{"compound": "Cu7Zn", "space_group": "Fm-3m", "method": "r2SCAN", "zz component of the Zn electric-field-gradient tensor in its principal axis system [×10²¹ V/m²]": 0.00}
{"compound": "Bi2Se", "space_group": "P-3m1", "method": "r2SCAN+rVV10", "remark": "elastically unstable", "stiffness matrix element C11 [GPa]": 46.3, "stiffness matrix element C12 [GPa]": 34.7, "stiffness matrix element C13 [GPa]": 35.2, "stiffness matrix element C33 [GPa]": 59.3, "stiffness matrix element C44 [GPa]": 0.2, "stiffness matrix element C14 [GPa]": -5.0}